Calculated properties

Calculations on the Sr₃IrN₃ (0001) surface (P6₃/m, #176) (13.1 Å thin film) with SG4 (remark: doubtful: it includes the strain energy of another functional's geometry) yield a γ_surf of 0.67 J/m2.
With PBEsol, we obtain for the Ba₂Zn₂SiSn (11-20) surface (P-6m2, #187) (9.0 Å thin film) a γ_surf of 0.75 J/m2.
With r²SCAN, we obtain for the PtPd₃P (110) surface (C2/m, #12) (10.6 Å thin film) a γ_surf of 1.72 J/m2.
With SevenNet-l3i5 (machine-learned potential), we obtain for the (100) surface of SrIrNiSb2 (P4/nmm) (11.4 Å film) a γ_surf of 0.52 J/m2.
Calculations on the (10-10) surface of Mg4AuZn3 (R-3m) (6.6 Å film) with r²SCAN+SOC (remark: doubtful: it includes the strain energy of another functional's geometry) yield a γ_surf of 0.97 J/m2.
Calculations on the ScNi (110) surface (Pm-3m, #221) (4.4 Å thin film) with HSE06 (remark: doubtful: it includes the strain energy of another functional's geometry) yield a γ_surf of 1.28 J/m2.
With r²SCAN+rVV10, we obtain for the Ca₃Ag₃As₂Sb (10-10) surface (P-62m, #189) (12.5 Å thin film) a γ_surf of 1.13 J/m2.
Calculations on the Zr₂Ti₂C₃ (010) surface (C2/m, #12) (4.8 Å thin film) with vdW-DF3-opt1 (remark: doubtful: it includes the strain energy of another functional's geometry) yield a γ_surf of 3.14 J/m2.
Calculations on the (110) surface of MnPd2In (Fm-3m) (8.9 Å film) with r²SCAN yield a γ_surf of 1.20 J/m2.
Calculations on the strontium stannate (11-20) surface (R-3c, #167) (8.6 Å thin film) with HSE06 yield a γ_surf of 1.24 J/m2.
With r²SCAN, we obtain for the Ag₂CdSiSe₂Te₂ (110) surface (Fmm2, #42) (15.1 Å thin film) a γ_surf of 0.34 J/m2.
Calculations on the MgPb₄S₄Se (010) surface (C2/m, #12) (8.2 Å thin film) with HSE06 yield a γ_surf of 0.24 J/m2.